compound, system, functional, remark, result
reaction in water in which HO2⁻ retains its O–O bond while cleaving the Si–O bond of a Si(OSiH3)(OH)2-OH cluster used to model SiO2, "plus 3 explicit H2O, etchant conc. 1 M, proceeding associatively", DLPNO-CCSD(T)/CBS//B3LYP-D4 plus ωB97M-V/SMD solvation, this method missed its lab check, maximum Gibbs energy rise from the reactants or any minimum to a later transition state at 25 °C 76.4 kJ/mol; log10 of the pseudo-first-order Eyring rate constant per bond in s⁻¹ at 25 °C and 1 mol/L etchant -0.6
"Si(OSiH3)2(OH)-OH + NH4⁺/F⁻ (aqueous Si–O cleavage, SiO2 cluster model)", "extra explicit H2O: 3, etchant: 1 mol/L, preassociated, mechanism: associative", ωB97M-V/SMD//B3LYP-D4, this method missed its lab check, maximum Gibbs energy rise from the reactants or any minimum to a later transition state at 25 °C 61.0 kJ/mol; log10(k_Eyring/s⁻¹) per bond at 25 °C with 1 mol/L pre-associated etchant 2.1
the aqueous cleavage of the Si-O bond of Si(OH)3-OC2H5 (a cluster model of deposited SiO2) by HF, "3 further explicit waters, etchant at 1 mol/L, an alternative to the lowest path found, associative path", DLPNO-CCSD(T)/CBS//B3LYP-D4 plus ωB97M-V/SMD solvation, this method missed its lab check, maximum Gibbs energy rise from the reactants or any minimum to a later transition state at 25 °C 73.8 kJ/mol
Al–O bond cleavage in AlCl2(H2O)-OAl(OH)2(H2O) (a cluster model of Al2O3) by HF in aqueous solution, "3 added explicit waters, c(etchant) = 1 mol/L, via initial addition of the new group to the metal", ωB97M-V/C-PCM//B3LYP-D4, "this method missed its lab check; the metal has fewer neighbors than in many solids, so may react far more easily than its film; the metal may hold too few waters; ωB97M-V's barriers on metals are below measured ones; forms with a further bridge, which can be much lower, were left out", maximum Gibbs energy rise from the reactants or any minimum to a later transition state at 25 °C 53.8 kJ/mol; log10 of the pseudo-first-order Eyring rate constant per bond in s⁻¹ at 25 °C and 1 mol/L etchant 3.4
scission by HF(aq) with HCl(aq) of the Si–N bond in the Si(NH2)(OH)2-NH2 cluster model of SiN_x, "+3 explicit H2O, [etchant] = 1 mol/L, preassociated, alternative path 2 (not the lowest), associative", ωB97M-V/SMD//B3LYP-D4, this method missed its lab check; ωB97M-V's Si-N barriers are far below those from measured etch rates, maximum Gibbs energy rise from the reactants or any minimum to a later transition state at 25 °C 46.6 kJ/mol
oxidation of the Ge–Si bond in the SiGe cluster model GeH3-SiH3 by H2SO5 in aqueous solution, "3 more explicit waters, c(etchant) = 1 mol/L, etchant preassembled, oxidation in one step", LC-ωPBE-D3(BJ)/SMD//B3LYP-D4, this method missed its lab check; ωB97M-V's barriers for Ge and SiGe are far above those from measured etch rates, maximum Gibbs energy rise from the reactants or any minimum to a later transition state at 25 °C 145.5 kJ/mol; log10(k_Eyring/s⁻¹) per bond at 25 °C with 1 mol/L pre-associated etchant -12.7
"oxidative attack of aqueous H2O2, accompanied by the F⁻ ion, on the Ge–Si bond of the SiGe model cluster Ge(SiH3)3-SiH3", "3 more H2O in the explicit shell, preassociated etchant at 1 mol/L, alternative to the lowest route, oxidation via several elementary steps", LC-ωPBE-D3(BJ)/SMD//B3LYP-D4, "this method missed its lab check; rough, as a constrained structure stands in for a saddle; ωB97M-V's barriers for Ge and SiGe are far above those from measured etch rates", maximum Gibbs energy rise from the reactants or any minimum to a later transition state at 25 °C 129.3 kJ/mol
the aqueous cleavage of the Si-N bond of Si(NH2)2(OH)-N(SiH3)2 (a cluster model of silicon nitride) by H2PO4⁻, "3 further explicit waters, etchant at 1 mol/L, an alternative to the lowest path found, associative path", ωB97M-V/C-PCM//B3LYP-D4, this method missed its lab check; ωB97M-V's Si-N barriers are far below those from measured etch rates, maximum Gibbs energy rise from the reactants or any minimum to a later transition state at 25 °C 53.6 kJ/mol
"H3PO4(aq) cleavage of Si-O in Si(CF3)(OH)2-OSiH3, a model cluster for a low-k film or a monolayer of silane", "plus 3 explicit H2O, etchant conc. 1 M, proceeding associatively", r2SCAN-D4/SMD//B3LYP-D4, this method missed its lab check, maximum Gibbs energy rise from the reactants or any minimum to a later transition state at 25 °C 46.6 kJ/mol; log10 of the pseudo-first-order Eyring rate constant per bond in s⁻¹ at 25 °C and 1 mol/L etchant 4.6
"F⁻-mediated aqueous Si-O bond scission in Si(C2H5)(CH3)2-OSiH3, modelling a silylated oxide or a low-k film", "3 additional explicit H₂O, etchant at 1 mol L⁻¹, alternative pathway (direct, no adduct) rather than the lowest found", ωB97M-V/C-PCM//B3LYP-D4, this method missed its lab check, maximum Gibbs energy rise from the reactants or any minimum to a later transition state at 25 °C 104.5 kJ/mol
the aqueous cleavage of the Si-Ge bond of SiH2(OH)-GeH3 (a cluster model of SiGe) by HF2⁻ with NH4⁺, "3 further explicit waters, etchant at 1 mol/L, its parts already together, associative path", LC-ωPBE-D3(BJ)/SMD//B3LYP-D4, this method missed its lab check; ωB97M-V's barriers for Ge and SiGe are far above those from measured etch rates, maximum Gibbs energy rise from the reactants or any minimum to a later transition state at 25 °C 70.0 kJ/mol; log10(k_Eyring/s⁻¹) per bond at 25 °C with 1 mol/L pre-associated etchant 0.5
the aqueous cleavage of the Si-O bond of SiF3-OSiH3 (a cluster model of SiO2) by NH3, "3 further explicit waters, etchant at 1 mol/L, associative path", DLPNO-CCSD(T)/CBS//B3LYP-D4 plus ωB97M-V/SMD solvation, this method missed its lab check; another of the molecules may react from a side branch more easily, maximum Gibbs energy rise from the reactants or any minimum to a later transition state at 25 °C 43.8 kJ/mol; log10 of the pseudo-first-order Eyring rate constant per bond in s⁻¹ at 25 °C and 1 mol/L etchant 5.1
the aqueous cleavage of the Ta-O bond of TaO(OH)2-OTaO(OH)2 (a cluster model of Ta2O5) by water (helped by NH3), "3 further explicit waters, etchant at 1 mol/L, hydrolysis", ωB97M-V/C-PCM//B3LYP-D4, "this method missed its lab check; rough, as its top isn't a saddle; the metal has fewer neighbors than in many solids, so may react far more easily than its film; the metal may hold too few waters; ωB97M-V's barriers on metals are below measured ones; forms with a further bridge, which can be much lower, were left out", maximum Gibbs energy rise from the reactants or any minimum to a later transition state at 25 °C 84.1 kJ/mol; log10 of the pseudo-first-order Eyring rate constant per bond in s⁻¹ at 25 °C and 1 mol/L etchant -1.9
Hf–N bond breaking by HF2⁻(aq) in the Hf(OH)3-NHHf(OH)3 cluster model of an oxidized Hf nitride surface, "3 added explicit waters, c(etchant) = 1 mol/L, via initial addition of the new group to the metal", r2SCAN-D4/SMD//B3LYP-D4, "this method missed its lab check; rough, as its top isn't a saddle; the metal has fewer neighbors than in many solids, so may react far more easily than its film; the metal may hold too few waters; ωB97M-V's barriers on metals are below measured ones; forms with a further bridge, which can be much lower, were left out", maximum Gibbs energy rise from the reactants or any minimum to a later transition state at 25 °C 59.6 kJ/mol; log10 of the pseudo-first-order Eyring rate constant per bond in s⁻¹ at 25 °C and 1 mol/L etchant 2.3
cleavage of the Si–O bond by aqueous OH⁻ in the SiF3-OSi(OH)3 cluster model of SiO2, "no added explicit waters, c(etchant) = 1 mol dm⁻³, via an associative pathway", PBE0-D3(BJ)/SMD//B3LYP-D4, this method missed its lab check; with so few waters the barrier may be far off, maximum Gibbs energy rise from the reactants or any minimum to a later transition state at 25 °C 84.5 kJ/mol; log10 of the pseudo-first-order Eyring rate constant per bond in s⁻¹ at 25 °C and 1 mol/L etchant -2.0
aqueous cleavage of the Ge-Ge bond of GeH3-GeH3 (a cluster model of germanium) by NH2O⁻, "reactants plus 3 explicit H2O, etchant conc. 1 M, direct non-adduct route", ωB97M-V/C-PCM//B3LYP-D4, this method missed its lab check; ωB97M-V's barriers for Ge and SiGe are far above those from measured etch rates, maximum Gibbs energy rise from the reactants or any minimum to a later transition state at 25 °C 99.1 kJ/mol; log10 of the pseudo-first-order Eyring rate constant per bond in s⁻¹ at 25 °C and 1 mol/L etchant -4.6
aqueous-phase Si–N bond cleavage of Si(OSiH3)2(NH2)–NHSiH3 (silicon oxynitride cluster) involving two HF, "extra explicit H2O: 3, etchant: 1 mol/L, preassociated, mechanism: associative", ωB97M-V/C-PCM//B3LYP-D4, "this method missed its lab check; probably overstates the barrier, as another protonated group would leave first; rough, as its top isn't a saddle; ωB97M-V's Si-N barriers are far below those from measured etch rates", maximum Gibbs energy rise from the reactants or any minimum to a later transition state at 25 °C 23.6 kJ/mol; log10(k_Eyring/s⁻¹) per bond at 25 °C with 1 mol/L pre-associated etchant 8.7
the aqueous cleavage of the Si-O bond of SiF3-OPO(OH)2 (a cluster model of phosphosilicate glass) by water (helped by H3PO4), "3 further explicit waters, etchant at 1 mol/L, associative path", ωB97M-V/SMD//B3LYP-D4, this method missed its lab check, "effective activation Gibbs energy at 25 °C (maximum rise above the lowest preceding minimum, reactants and off-path minima included) 43.7 kJ/mol; log10 of the pseudo-first-order Eyring rate constant per bond in s⁻¹ at 25 °C and 1 mol/L etchant 5.1"
Ge–H oxidation reaction of Ge(GeH3)3-H (a model cluster for germanium) with the ClO⁻ ion in aqueous solution, "one-step oxidation, [etchant] = 1 M, 3 extra explicit H2O", LC-ωPBE-D3(BJ)/SMD//B3LYP-D4, "this method missed its lab check; B3LYP-D4 and ωB97M-V disagree, so the saddle may be misplaced; only the oxidant's O transfer was searched, and its Cl transfer may be much faster; ωB97M-V's barriers for Ge and SiGe are far above those from measured etch rates", maximum Gibbs energy rise from the reactants or any minimum to a later transition state at 25 °C 130.0 kJ/mol; log10 of the pseudo-first-order Eyring rate constant per bond in s⁻¹ at 25 °C and 1 mol/L etchant -10.0
acid hydrolysis of the Si-C bond of SiF3-CH2Cl by H3O⁺ in water (cluster model of an as-deposited or plasma-treated low-k film), "plus 3 explicit H2O, etchant conc. 1 M, proceeding associatively", ωB97M-V/SMD//B3LYP-D4, "this method missed its lab check; probably too high, as the hydronium must stay beside the bond", maximum Gibbs energy rise from the reactants or any minimum to a later transition state at 25 °C 179.8 kJ/mol; log10 of the pseudo-first-order Eyring rate constant per bond in s⁻¹ at 25 °C and 1 mol/L etchant -18.7; per-bond log_10(k_TST/L mol⁻¹ s⁻¹) at 25 °C in the dilute limit -18.7
H2F3⁻-induced splitting of the Si–N bond of the water-solvated silicon nitride cluster Si(OH)2F-NHSiH3, "plus 3 explicit H2O, etchant conc. 1 M, proceeding associatively", r2SCAN-D4/SMD//B3LYP-D4, this method missed its lab check; ωB97M-V's Si-N barriers are far below those from measured etch rates, maximum Gibbs energy rise from the reactants or any minimum to a later transition state at 25 °C 43.1 kJ/mol; log10 of the pseudo-first-order Eyring rate constant per bond in s⁻¹ at 25 °C and 1 mol/L etchant 5.2
H3O⁺-mediated Si–O bond hydrolysis in Si(OSiH3)2(CH3)–OSiH3 (low-k SiCOH cluster model) in aqueous solution, "3 added explicit waters, c(etchant) = 1 mol/L, associative path instead of the lowest path located", r2SCAN-D4/SMD//B3LYP-D4, "this method missed its lab check; probably too high, as the hydronium must stay beside the bond", maximum Gibbs energy rise from the reactants or any minimum to a later transition state at 25 °C 98.1 kJ/mol
"Si(OH)F2-OSi(OH)3 + NH4⁺/F⁻ (aqueous Si–O cleavage, SiO2 cluster model)", "extra explicit H2O: 3, etchant: 1 mol/L, preassociated, mechanism: associative", LC-ωPBE-D3(BJ)/SMD//B3LYP-D4, this method missed its lab check, maximum Gibbs energy rise from the reactants or any minimum to a later transition state at 25 °C 60.7 kJ/mol; log10(k_Eyring/s⁻¹) per bond at 25 °C with 1 mol/L pre-associated etchant 2.2
HF-induced Si–Si bond scission in the silicon model cluster Si(OH)3–SiH(SiH3)2 in the aqueous phase, "plus 3 explicit H2O, etchant conc. 1 M, proceeding associatively", LC-ωPBE-D3(BJ)/SMD//B3LYP-D4, this method missed its lab check, maximum Gibbs energy rise from the reactants or any minimum to a later transition state at 25 °C 80.3 kJ/mol; log10 of the pseudo-first-order Eyring rate constant per bond in s⁻¹ at 25 °C and 1 mol/L etchant -1.3